Simulation summary

Formula, Symmetry, System, Method, Result
hexagonal Hf₂InB₂, P6̄m2, -, r²SCAN, Wulff-shape surface energy Σγ_hkl A_hkl/ΣA_hkl 2.11 J m⁻²; proportion of the equilibrium particle surface occupied by the dominant facet type 38 %; flatness of the Wulff construction 1.16; elongation of the equilibrium morphology 1; Wulff shape sphericity Ψ 0.95; formation energy E_f of 5 nm NPs -0.535 eV atom⁻¹
YPt2TlP2, P-3m1, face: (0 0 1), r²SCAN, Wulff-shape surface energy Σγ_hkl A_hkl/ΣA_hkl 0.50 J m⁻²; proportion of the equilibrium particle surface occupied by the dominant facet type 58 %; flatness of the Wulff construction 2.98; elongation of the equilibrium morphology 1; Wulff shape sphericity Ψ 0.75; formation energy E_f of 5 nm NPs -0.775 eV atom⁻¹
tetragonal lithium yttrium tetrafluoride, P4/nbm, -, r²SCAN, Wulff-shape surface energy Σγ_hkl A_hkl/ΣA_hkl 0.64 J m⁻²; flatness of the Wulff construction 1.3; elongation of the equilibrium morphology 1; formation energy E_f of 5 nm NPs -3.987 eV atom⁻¹
rhombohedral RbBiCo₂O₆, R3̄, -, r²SCAN, Wulff-shape surface energy Σγ_hkl A_hkl/ΣA_hkl 0.64 J m⁻²; proportion of the equilibrium particle surface occupied by the dominant facet type 42 %; flatness of the Wulff construction 2.25; elongation of the equilibrium morphology 1; Wulff shape sphericity Ψ 0.82; formation energy E_f of 5 nm NPs -1.225 eV atom⁻¹
tetragonal LaScSi, I4/mmm, -, r²SCAN, Wulff-shape surface energy Σγ_hkl A_hkl/ΣA_hkl 0.92 J m⁻²; proportion of the equilibrium particle surface occupied by the dominant facet type 41 %; flatness of the Wulff construction 1.65; elongation of the equilibrium morphology 1; Wulff shape sphericity Ψ 0.88; formation energy E_f of 5 nm NPs -0.497 eV atom⁻¹
trigonal Sc₂HCl, P3m1, face: (0 0 1), r²SCAN, Wulff-shape surface energy Σγ_hkl A_hkl/ΣA_hkl 0.67 J m⁻²; proportion of the equilibrium particle surface occupied by the dominant facet type 28 %; flatness of the Wulff construction 2.23; elongation of the equilibrium morphology 1; Wulff shape sphericity Ψ 0.85; formation energy E_f of 5 nm NPs -0.955 eV atom⁻¹
ilmenite sodium metabismuthate, -, -, GGA-PBEsol, Wulff-shape surface energy Σγ_hkl A_hkl/ΣA_hkl 0.51 J m⁻²; proportion of the equilibrium particle surface occupied by the dominant facet type 45 %; flatness of the Wulff construction 2.93; elongation of the equilibrium morphology 1; Wulff shape sphericity Ψ 0.78; formation energy E_f of 5 nm NPs -1.138 eV atom⁻¹
cubic ZrTiCo₂, Fm3̄m, -, r²SCAN, Wulff-shape surface energy Σγ_hkl A_hkl/ΣA_hkl 2.10 J m⁻²; flatness of the Wulff construction 1; elongation of the equilibrium morphology 1; formation energy E_f of 5 nm NPs -0.068 eV atom⁻¹
rhombohedral GaAlF₆, R3̄, -, r²SCAN, Wulff-shape surface energy Σγ_hkl A_hkl/ΣA_hkl 0.99 J m⁻²; proportion of the equilibrium particle surface occupied by the dominant facet type 36 %; flatness of the Wulff construction 1; elongation of the equilibrium morphology 1.01; Wulff shape sphericity Ψ 0.95; formation energy E_f of 5 nm NPs -3.295 eV atom⁻¹
tetragonal neodymium(III) phosphate, I4₁/amd, -, r²SCAN, Wulff-shape surface energy Σγ_hkl A_hkl/ΣA_hkl 0.89 J m⁻²; proportion of the equilibrium particle surface occupied by the dominant facet type 63 %; flatness of the Wulff construction 1; elongation of the equilibrium morphology 1.82; Wulff shape sphericity Ψ 0.84; formation energy E_f of 5 nm NPs -3.134 eV atom⁻¹
trigonal Zn₄Ga, P3̄m1, face: (0 0 1), r²SCAN, Wulff-shape surface energy Σγ_hkl A_hkl/ΣA_hkl 0.46 J m⁻²; flatness of the Wulff construction 1.34; elongation of the equilibrium morphology 1; Wulff shape sphericity Ψ 0.88; formation energy E_f of 5 nm NPs 0.105 eV atom⁻¹; area fraction of {0001} facets in the Wulff shape 32 %
orthorhombic dithulium trisulfide, Pnma, -, r²SCAN, Wulff-shape surface energy Σγ_hkl A_hkl/ΣA_hkl 0.74 J m⁻²; proportion of the equilibrium particle surface occupied by the dominant facet type 36 %; flatness of the Wulff construction 1; elongation of the equilibrium morphology 1.1; Wulff shape sphericity Ψ 0.90; formation energy E_f of 5 nm NPs -2.250 eV atom⁻¹